Calculated properties

r2SCAN+rVV10 predicts that BiBaLiCl6 in P312, no. 149 has a formation energy from the elements of -1.99 eV per atom. r²SCAN gives Al2Te4O11 in P21/c a formation energy from the elements of -1.73 eV per atom. r²SCAN predicts that Al8ZrSc3 in R3m, no. 160 has a formation energy from the elements of -0.55 eV per atom. r²SCAN gives Sc6MgS8 in Fm-3m, no. 225 a formation energy from the elements of -2.11 eV per atom. r2SCAN+rVV10 predicts that GaSn4Sb5 in R3m has a formation energy from the elements of 0.07 eV per atom. r²SCAN gives CoY3La in Pm-3m, no. 221 a formation energy from the elements of 0.03 eV per atom. r²SCAN predicts that RhBa3LiO6 in C2/c, no. 15 has a formation energy from the elements of -2.22 eV per atom. r²SCAN gives AgRh2La2 in Immm, no. 71 a formation energy from the elements of -0.62 eV per atom.